{"formula": "Ca2Ir3PdGe4", "sg": "#115", "xc": "DFT (r2SCAN)", "permittivity at 633 nm (ε1)": -11, "permittivity at 633 nm (ε2)": 13}
{"formula": "Mg3AgIn2", "sg": "P4/mmm", "xc": "DFT (r2SCAN)", "mean Bader basin volume (Mg) [Å³]": 7.2, "mean Bader basin volume (Ag) [Å³]": 32.4, "mean Bader basin volume (In) [Å³]": 36.4}